## Ba4PdTe5 [Immm, No. 71]
r2SCAN+rVV10 results
volume: 39.2 Å^3/atom

## KNaO2 [P63/mmc]
r²SCAN results
magnetization M: 0.00 Bohr magnetons per atom

## Cu2Al3 [P-3m1, No. 164], (10-10) slab
r²SCAN results
γ_surf: 1.20 J/m²

## NiOsIr2 [I-4m2, No. 119]
r²SCAN results
density ρ: 19.69 g/cm3
energy above the convex hull of competing phases: 112 meV atom⁻¹
cohesive energy per atom: 6.66 eV atom⁻¹
electronic density of states at the Fermi level N(E_F): 1.08 per eV per atom

## YNiBC [P4/nmm, No. 129]
r²SCAN results
magnetization M: 0.00 Bohr magnetons per atom

## Ir3Be2 [I4/mmm, No. 139]
r²SCAN results
magnetization M: 0.00 Bohr magnetons per atom

## Si: the Si(001) surface with 2 Sn and 2 H added, structure 6077a4
r²SCAN results
energy relative to the initial configuration: -0.69 eV

## LaAuBi [P63/mmc]
PBE results
volume: 28.3 Å^3/atom

## Cu2O (dopant: Li, doping density: 10^20.5/cm³, growth: 1100 °C at anion share 0.55)
Our DFT code (r2SCAN) results
log10 of the compensating charge concentration in cm⁻³: 17.31

## Rh6SiAsP [I4mm, No. 107]
r²SCAN results
magnetization M: 0.00 Bohr magnetons per atom

## ilmenite-type ZnGeO3 [R-3]
PBEsol results
magnetization M: 0.00 Bohr magnetons per atom

## RaSeS [P-1, No. 2]
HSE06 results
calculated direct gap E_g^dir: 2.14 eV

## CsCl-type thorium monoantimonide, (110) slab
r²SCAN results
WF: 3.51 eV

## Ba2InN [Cmcm, No. 63], (151) slab
r2SCAN+rVV10 results
WF: 1.84 eV

## Nb2HSe4 [Pmma, No. 51], (100) slab
r²SCAN results
γ_surf: 0.04 J/m²

## BaPd2Ge2 [I4/mmm], (001) surface
r2SCAN+rVV10 results
WF: 1.46 eV

## antiperovskite Lu3InN [Pm-3m], (100) surface
r2SCAN+rVV10 results
γ_surf: 1.47 J/m²

## InGaSeS2 [Cmc21, No. 36]
HSE06+D3 results
volume: 22.5 Å^3/atom

## Ti contact on Ge(110) with 3 monolayers of BeTe in between
PBEsol results
ideal work of separation: 0.946 J/m²

## tantalum oxyphosphate [Cc, No. 9]
r²SCAN results
magnetization M: 0.00 Bohr magnetons per atom

## Ta2MoSn [Fm-3m, No. 225], (311) slab
r2SCAN+rVV10 results
WF: 4.47 eV

## SrPdSb [Pnma, No. 62], (101) slab
r2SCAN+rVV10 results
WF: 2.64 eV

## RbPd2P2 [I4/mmm], (110) surface
r²SCAN results
WF: 2.78 eV

## Li–O center in Al9Ga27N36
VASP (PBE+U) results
defect level (VBM = 0): 1.065 eV
temperature position of the DLTS peak: 451 K
luminescence photon energy: 2.11 eV
radiative electron capture coefficient: 0.146 10⁻¹³ cm³/s

## Ti2Ir [I4/mmm, No. 139], (110) slab
PBE results
WF: 4.14 eV

## ordered PdIn0.25Ga0.25Al0.5 [P21, No. 4]
r²SCAN results
formation energy per atom: -0.74 eV atom⁻¹

## c-hafnium(IV) nitride, (100) slab
r²SCAN results
γ_surf: 2.26 J/m²

## CaPtSi [I41md, No. 109], (112) slab
r²SCAN results
γ_surf: 1.09 J/m²

## KTh2Si6 [P-3m1, No. 164]
PBE results
density ρ: 5.44 g/cm3
cohesive energy per atom: 4.89 eV atom⁻¹
electronic density of states at the Fermi level N(E_F): 0.54 per eV per atom

## Th3In [Pm-3m, No. 221]
PBE results
volume: 30.5 Å^3/atom

## Sc2O2Se [P-3m1], (01-11) surface
HSE06, with the vacuum from r2SCAN results
ionization energy I from DFT-HSE06: 5.29 eV
electron affinity χ calculated with HSE06: 3.18 eV

## MoC deposited on a bilayer of 2.5-nm-thick HfO2 atop 0.7-nm-thick SiO2, with 1 Sc incorporated in the capping plane
PBE results
ideal work of separation: 2.88 J/m²